According to DFT-PBEsol, P on the O site (next to 2 Zr) in ordered BaHf$_{0.5}$Zr$_{0.5}$O$_{3}$ (space group P4/mmm) (site fraction 1/18) has a total magnetization of the cell of 1 μB and a maximum site-projected spin moment of 0.251 μB.

At the DFT-PBE level, Ga on the Si site in Heusler Co$_{2}$FeSi (site fraction 1/8) shows a total magnetization of the cell of 43.67 μB and a maximum site-projected spin moment of 2.807 μB.

At the AM05 level, a neutral Mn self-interstitial in ilmenite-type manganese metastannate (40-atom simulation cell) shows a total magnetization of the cell of 4.926 μB and a maximum site-projected spin moment of 4.396 μB.

According to DFT-PBEsol, N on the O site (site 2 of 6) in ordered Mg$_{0.125}$Cd$_{0.125}$Zn$_{0.75}$O (space group Cm) (site fraction 1/16) has a total magnetization of the cell of 0.959 μB and a maximum site-projected spin moment of 0.334 μB.

According to mBJ, Bi on the Ge site in ordered MgSn$_{0.5}$Ge$_{0.5}$O$_{3}$ (space group R3) (site fraction 1/4) has a total magnetization of the cell of 1 μB and a maximum site-projected spin moment of 0.189 μB.

According to WC, Nb on the Cr site in nickel(II) chromate (space group Cmcm) (doped with 16.7% niobium) has a total magnetization of the cell of 11 μB and a maximum site-projected spin moment of 1.382 μB.

At the PBE+D3(BJ) level, Bi on the Se site (site 3 of 3) in ordered MoSe$_{1.5}$Te$_{0.5}$ (space group P3m1) (1-in-12 doping, with -1.5% equibiaxial strain parallel to (0001)) (remark: doubtful) shows a total magnetization of the cell of 0.447 μB and a maximum site-projected spin moment of 0.048 μB.

At the PBE+D3(BJ) level, the neutral H interstitial in PbFCl-type BaFCl (24-atom simulation cell) shows a total magnetization of the cell of 1 μB and a maximum site-projected spin moment of 0.847 μB.

According to DFT-PBE, P on the S site in dilithium sulfide (space group Immm) (1-in-16 doping, with +3.6% equibiaxial strain parallel to (110)) has a total magnetization of the cell of 1 μB and a maximum site-projected spin moment of 0.246 μB.

At the DFT-PBE level, Si on the P site in Br1 P1 Zn2 (space group R3m) (at a (0001) biaxial strain of +1% (ordered structure's axes), site fraction 1/7) (remark: doubtful: the moment doesn't fit the electron count, so bands are partly filled on this k-mesh) shows a total magnetization of the cell of 0.555 μB and a maximum site-projected spin moment of 0.054 μB.

According to DFT-HSE06, P on the Se site (site 2 of 2) in ordered CdS$_{0.5}$Se$_{0.5}$ (space group R3m) (doped with 12.5% phosphorus) (remark: doubtful: a missing or small moment may come from starting with too little spin, or none) has a total magnetization of the cell of 0.000 μB and a maximum site-projected spin moment of 0.000 μB.

According to DFT-PBE, Co on the Li site in ordered Na$_{0.5}$Li$_{0.5}$Ta$_{0.5}$Nb$_{0.5}$O$_{3}$ (space group R3) (site fraction 1/4) has a total magnetization of the cell of 2 μB and a maximum site-projected spin moment of 1.984 μB.

According to DFT-PBEsol, Ge on the Sb site in O3 Pb1 S3 Sb2 (space group Cm) (site fraction 1/6) has a total magnetization of the cell of 1 μB and a maximum site-projected spin moment of 0.322 μB.

At the DFT-PBE level, a neutral O monovacancy (6-fold site) in antiferrodistortive strontium titanium trioxide (40-atom simulation cell) (remark: doubtful) shows a total magnetization of the cell of 0.210 μB and a maximum site-projected spin moment of 0.021 μB.

According to DFT-PBE, a neutral Sr monovacancy in Mn2 O4 Sr1 (space group C2/c) (28-atom simulation cell) has a total magnetization of the cell of 0.000 μB and a maximum site-projected spin moment of 2.923 μB.

According to PBE+D3(BJ), Ge on the Ga site (next to 1 Ga and 3 S) in ordered Ga$_{0.5}$Al$_{0.5}$Se$_{0.5}$S$_{0.5}$ (space group P3m1) (site fraction 1/8) (remark: doubtful: the moment doesn't fit the electron count, so bands are partly filled on this k-mesh) has a total magnetization of the cell of 0.564 μB and a maximum site-projected spin moment of 0.076 μB.